monoclinic O2Zr, Y(Zr)-La(Zr) complex, charge state 0 by r2SCAN meta-GGA => net Bader charge of one oxygen atom located 1.4 Å from the centre of the defect -0.74 e, net Bader charge of one oxygen atom located 2.0 Å from the centre of the defect -1.34 e, net Bader charge of one oxygen atom located 2.2 Å from the centre of the defect -1.34 e, partial charge q from Bader analysis of one O atom 2.7 Å away from the defect center, the lower in signed value of 2 types there -1.34 e, Bader charge of one O atom 2.7 Å from the defect center (higher value of the 2 types at that distance) -0.77 e, net Bader charge of one zirconium atom located 3.0 Å from the centre of the defect 2.65 e
CHOH on acac-precovered Ir(211) (1.6 acac/nm²), 1.82 nm² cell, acac: acetylacetonate by rev-vdW-DF2 (remark: this method missed its lab check on clean surfaces; the layer has a lower arrangement that the search missed; the search may have missed a lower arrangement of the layer; the clean surface's cell may differ in width) => change in adsorption energy relative to the clean surface (positive = weaker binding) -0.01 eV
BN (F-43m), C on B's site next to a vacancy of B, charge +1, spin 3/2, about Cs symmetry, nucleus: N with 3 B at 1.52 to 1.53 Å, 2.81 Å from the atom with the most spin, mean of 2 alike by r2SCAN on HSE06 geometries (remark: in a test radical the isotropic part was over 25% off the all-electron value) => ¹⁴N isotropic hyperfine coupling constant 21.7 MHz, dipolar hyperfine coupling T of ¹⁴N (A∥ = A_iso + 2T) 11.3 MHz
(111) face of bare rhodium, ordered monolayer of the carboxylic acid C5H10O2 (R-COOH → RCOO* + ½ H2, R = butyl), coverage 5.36 molecules nm⁻², 1 per surface cell by optB88-vdW on rev-vdW-DF2 geometries (remark: not checked against measurements; noisy by about 0.05 eV) => bare-surface work function Φ0 5.46 eV
amorphous GeO2, one N2 molecule, at one cell's lowest site, centred 2.89 Å from the nearest atom of the undisturbed glass, closest contact N to O 2.94 Å by r2SCAN on r2SCAN+rVV10 geometries (remark: not checked against measurements; a learned potential made the glass) => E(host + dissolved gas) − E(host) − E(free gas) -0.02 eV
NTi2 (P4_2/mnm), migration of the Fe interstitial by optB86b-vdW on r2SCAN geometries (remark: not checked against measurements) => migration barrier Em (∥ [001]) 0.31 eV, upper-bound activation energy for migration in three dimensions 2.29 eV, transition-state solution energy of Fe, highest saddle, vs. elemental bulk Fe 3.32 eV
Al2O3 in the amorphous state, one triplet O2 molecule, most favorable site in one cell, center to nearest glass atom 2.47 Å before insertion, shortest contact after insertion 2.40 Å for O–Al, no thermal motion by r2SCAN+rVV10 (remark: a learned potential made the glass; the search can miss sites where the gas takes an electron or reacts) => net charge of the molecule from Bader analysis -0.21 e, spin moment on the molecule normalized to the free-molecule value 0.91, bond length r of the molecule 1.226 Å, maximum atomic displacement of the glass 0.29 Å, strain energy E_strain of the host glass 0.32 eV
gas-phase dissociative electron attachment e⁻ + Zr(MeCp)(OMe) → Zr(MeCp) + OCH3⁻ by CCSD(T)//ωB97X-D3(BJ) (remark: not checked against measurements; a ground state's spin is unsure) => thermodynamic threshold (T = 0 K) 3.85 eV
Mo(PF3)6 adsorbed on Mo(110) with a precoverage of 8.0 CO nm⁻², cell cross-section 1.75 nm^2 by RPBE//rev-vdW-DF2 (remark: the same calculation in rev-vdW-DF2 missed its lab check on clean surfaces) => adsorption energy (negative values indicate binding) 0.39 eV, change in adsorption energy relative to the clean surface (positive = weaker binding) 0.02 eV
GaN (P63mc), interstitial Cu at the threading screw (c-type) dislocation, Burgers vector [0001], line along [0001], lowest core structure found, one defect per 10.4 Å of line by HSE06 on r2SCAN geometries (remark: not checked against measurements) => most stable charge state at the dislocation core with the Fermi level at mid-gap 1 e, thermodynamically stable defect charge state in bulk, midgap Fermi level 1 e, +1/-1 charge-state transition energy at the dislocation core, referenced to the bulk valence band edge 2.31 eV, -1/-2 charge-state transition energy at the dislocation core, referenced to the bulk valence band edge 2.81 eV
amorphous In-Ga-O with In:Ga = 1:5, O atom (bonded to 3 Ga at 1.88 to 1.94 Å), non-defective cell, melt-quench realization 7 by HSE06 on r2SCAN geometries (remark: such values missed their lab check; a learned potential made the glass) => nuclear quadrupole coupling constant C_Q of ¹⁷O 5.00 MHz
reaction HfCp(NH)* → Hf(NH)* + (Cp)* on Hf/N-terminated HfN(100) by rev-vdW-DF2 (remark: this method missed its lab check) => Ea from the adsorbed reactant 1.59 eV
amorphous In-Ga-Zn oxide (In:Ga:Zn = 1:4:1), Ga atom (bonded to 4 O; 3.24 Å from the defect) at an O vacancy holding one H (charge -1; as H on metal; the missing O was bonded to 3 Ga; nearest metals Ga at 1.6 Å, Ga at 1.7 Å, Ga at 2.1 Å, Ga at 3.4 Å and Ga at 3.5 Å) by HSE06 on r2SCAN geometries (remark: such values missed their lab check; a learned potential made the glass; metals trap two of the electrons, and in HSE06 such forms are almost never as stable as charge +1; the sign means little, as η is near 1) => ⁷¹Ga QCC (C_Q) -10.2 MHz
amorphous In-Ga-O with In:Ga = 2:1, Ga atom (bonded to 4 O; 3.82 Å from the defect) at an O vacancy (charge +2; the missing O was bonded to 3 In; nearest metals In at 1.8 Å, In at 2.1 Å, In at 2.5 Å, In at 3.3 Å and Ga at 3.3 Å) by HSE06 on r2SCAN geometries (remark: such values missed their lab check; a learned potential made the glass; includes a lasting rearrangement of the glass) => ⁷¹Ga QCC (C_Q) 27.7 MHz
(110) face of bare tantalum, ordered monolayer of the phosphonic acid C11H25O3P (R-PO(OH)2 → RPO3H* + ½ H2, R = undecyl), coverage 4.35 molecules nm⁻², 1 per surface cell by rev-vdW-DF2 (remark: not checked against measurements) => grafting energy per molecule from the vapour onto the ungrafted surface (favourable when negative) -3.89 eV, energy change per unit area on reaction of the gas with the uncoated surface (negative if energy is released) -16.9 eV/nm², bare-surface work function Φ0 4.98 eV
vapor-phase ligand metathesis of AlH2F with BH3 giving AlH3 and BH2F by collision-limit rate theory on CCSD(T)//ωB97X-D3(BJ) (remark: not checked against measurements; no saddle was found, and the real rate may be far lower; the pair may be trapped as a complex) => upper-bound log₁₀[k∞(100 °C)/(cm³ molec⁻¹ s⁻¹)] -15.3, upper-bound log₁₀[k∞(200 °C)/(cm³ molec⁻¹ s⁻¹)] -14.0, upper-bound log₁₀[k∞(300 °C)/(cm³ molec⁻¹ s⁻¹)] -13.1, upper-bound log₁₀[k∞(400 °C)/(cm³ molec⁻¹ s⁻¹)] -12.5